Computed values

monoclinic silver copper fluoride (Ag3CuF6) [P21/c] was studied in HSE06 hybrid DFT, where its net magnetic moment μ equals 0.00 μB per atom.
hexagonal intermetallic TaRu7 [P-6m2] was studied in r2SCAN meta-GGA, where its ω_log (r2SCAN) equals 19.9 meV, its defect-free London length λL with the r2SCAN functional equals 44 nm, its clean-limit coherence length (r2SCAN) equals 46 nm, its superconducting gap variation over the Fermi surface (r2SCAN) equals 34 % and its r2SCAN product λ⟨ω²⟩ of EPC constant and mean square phonon frequency equals 333 meV².
Within DFT (PBEsol), Co5Rh6Al5 [Pmma] is found to have a shear modulus G of 113 GPa and a Young's modulus of 289 GPa.
Within r2SCAN+rVV10, monoclinic tin molybdenum oxide (SnMo2O7) [P21/c] is found to have a maximum on-site magnetic moment of 0.06 Bohr magnetons, a net magnetization of 0.02 T and a magnitude of the spin polarisation of the Fermi-level density of states of 37 %.
tetragonal LiFe3PdGa3Al2 [P4/nmm] was studied in DFT (PBEsol), where its E_form equals -0.38 eV/atom.
Within r2SCAN+U, AgNiFeSnO5 [Cmc21] is found to have a density of 6.86 g/cm³ and a decomposition energy ΔEd (compound minus competing phases) of 123 meV per atom.
Within r2SCAN meta-GGA, monoclinic ScAlSiO5 [P21/c] is found to have an E_form of -3.38 eV/atom.
Ta2NbO8 [P-1] was studied in r2SCAN meta-GGA, where its shear modulus G equals 66 GPa and its Young's modulus equals 178 GPa.
Mn4Ni4SbAs3 [P-43m] was studied in r2SCAN meta-GGA, where its atomic volume equals 15.3 Å³/atom.
Within r2SCAN+rVV10, the rhombohedral Cs6O(NO3)(N3)3(10-10) surface [R-3c] (remark: perhaps lowered by a distortion) is found to have a surface formation energy of 0.19 J m⁻².
Within r2SCAN meta-GGA, the cubic intermetallic CsAgSn2(5 1 1) surface [Fd-3m] is found to have a surface formation energy of 0.34 J m⁻².
tetragonal intermetallic Co3Ni4Cu [P4/mmm] was studied in r2SCAN meta-GGA, where its density equals 9.22 g/cm³, its decomposition energy ΔEd (compound minus competing phases) equals 26 meV per atom, its crystal binding energy relative to isolated atoms equals 4.58 eV/atom and its electronic density of states at the Fermi level N(EF) equals 0.72 per eV per atom.
Within r2SCAN meta-GGA, monoclinic tungsten copper silicide (WCuSi) [P2/c] is found to have a net magnetic moment μ of 0.00 μB per atom.
monoclinic nickel aluminum zirconium nitride (NiAl2ZrN4) [Pm] was studied in r2SCAN meta-GGA, where its atomic volume equals 10.7 Å³/atom.
trigonal niobium nickel selenide (NbNi3Se5) [P-3] was studied in r2SCAN+rVV10, where its atomic volume equals 17.6 Å³/atom.
monoclinic tin selenide (Sn3Se5) [P21/m] was studied in r2SCAN+rVV10, where its atomic volume equals 26.7 Å³/atom.